compound, system, method, remark, quadrupole coupling C_Q of ¹⁷O [MHz]
non-crystalline InGaZnO4 formed by cooling at 270 kelvin per picosecond, "O atom (bonded to 4 In at 2.18 to 2.27 Å), quenched structure 3, no defects", r²SCAN with semicore states, such values missed their lab check; a learned potential made the glass, -3.53